r2SCAN+rVV10 predicts that the reaction Ta-O + H2O → Ta-OH + H-O of one molecule with one Ta-O bond in amorphous Ta2O5 (at one 2.06 Å bond picked for a low transition state, with the attacked Ta bonded to 5 O, and the leaving O to 2 Ta at an angle of 139° to the bond, with the molecule beside it, before it reacts) (remark: a learned potential made the glass; other bonds change too) has a q_Bader(attacked Ta) of 2.92 e, a Bader charge on the leaving O atom of -1.15 e, a net atomic charge of the molecule's O from Bader analysis of -1.29 e and a net Bader charge on the transferring H of 0.67 e.

r2SCAN+rVV10 predicts that the reaction Ta-N + HF → Ta-F + H-N of one molecule with one Ta-N bond in a-Ta3N5 (at one 2.16 Å bond picked as typical, with the attacked Ta bonded to 7 N, and the leaving N to 4 Ta at angles of 101°, 102° and 138° to the bond, in the product) (remark: a learned potential made the glass; other bonds change too; the molecule falls apart with no barrier; the search may have missed a lower form) has a q_Bader(attacked Ta) of 2.63 e, a Bader charge on the leaving N atom of -1.52 e, a net atomic charge of the molecule's F from Bader analysis of -0.79 e and a net Bader charge on the transferring H of 0.43 e.